DFT-r2SCAN run on (1 1 0)-oriented Ag3Cu7 surface in P4/mmm, 4.0 Å thick film finished: work function = 4.49 eV